DFT results

MS-B86bl gives Mg2Sc6N (Fm-3m) a density of states within about 0.4 eV of the Fermi level of 0.975 states/eV per atom.
HSE06 predicts that a neutral H interstitial in WTi2C2Si (P3m1) (48-atom cell) has a density of states within about 0.4 eV of the Fermi level of 0.302 states/eV per atom.
r2SCAN predicts that substitutional Sc on the Sb site in permingeatite (Cu3SbSe4) (1 in 4) has a density of states within about 0.4 eV of the Fermi level of 0.455 states/eV per atom.
PBEsol+SOC predicts that substitutional Sn on the Al site in tetragonal Al1 C2 Hf1 (P4/mmm) (1 in 8) has a density of states within about 0.4 eV of the Fermi level of 0.488 states/eV per atom.